compound; symmetry; case; method; remark; substitution energy [eV]
kesterite CZTSe; No. 82; Ir at the Cu position (Ir(Cu)) (site 1 of 2), sublattice concentration 1/10; r2SCAN+D3(BJ)-ATM; -; 2.7
In2GaP3; R3; Si substituting for In (site 2 of 2), 1 in 16; r2SCAN+rVV10; doubtful; 1.1
rhombohedral strontium stannate; No. 167; Pb at the Sn position (Pb(Sn)), sublattice concentration 1/8; DFT-HSE06; doubtful: it includes the strain energy of another functional's geometry; 3.0
ScSe; P63/mmc; I substituting for Se (site 1 of 2), 1 in 16; DFT-PBEsol; -; 2.5
monoclinic ordered Ta0.875Nb0.125N; No. 5; P at the N position (P(N)) (site 4 of 4), sublattice concentration 1/24; DFT-PBEsol; -; 3.0
CoNi5Ge2; Pbam; Si substituting for Ge, 1 in 8; MACE-MPA-0 (machine-learned potential); -; -0.6
hexagonal ZrNbRuC; No. 187; W at the Nb position (W(Nb)), sublattice concentration 1/8; DFT-r2SCAN; -; 0.9
trigonal HfWSi2C4; No. 156; N at the C position (N(C)) (next to 4 Si), sublattice concentration 1/16; r2SCAN+D3(BJ)-ATM; -; -1.2
tetragonal Nb7Mo; No. 139; Re at the Mo position (Re(Mo)), sublattice concentration 1/4; r2SCAN+SOC; doubtful: it includes the strain energy of another functional's geometry; -0.7
YIrZn; Cmcm; Co substituting for Ir, 1 in 12; DFT-PBEsol; -; 1.2
orthorhombic Ba2Pd3As3; No. 71; Sr at the Ba position (Sr(Ba)) (next to 8 As and 6 Pd), sublattice concentration 1/8; DFT-PBEsol; -; 0.0
orthorhombic Ta2NbWSe8; No. 25; P at the Se position (P(Se)) (next to 1 Ta and 2 W), sublattice concentration 1/16; MACE-MPA-0 (machine-learned potential); doubtful: it includes the strain energy of another functional's geometry; 0.9
trigonal GaAl5As3Sb3; No. 156; Ge at the As position (Ge(As)) (next to 1 Al and 3 Ga), sublattice concentration 1/12; r2SCAN+SOC; -; 1.3
tetragonal Sr2CaCu2; No. 127; La at the Ca position (La(Ca)), sublattice concentration 1/6; WC; doubtful: it includes the strain energy of another functional's geometry; 0.4
L12 TiPt3; No. 221; Cr at the Ti position (Cr(Ti)), sublattice concentration 1/8; DFT-HSE06; doubtful; 1.9
hexagonal Cr5Ge3C; No. 193; Mn at the Cr position (Mn(Cr)) (8-fold site), sublattice concentration 1/20; DFT-r2SCAN; doubtful; -1.0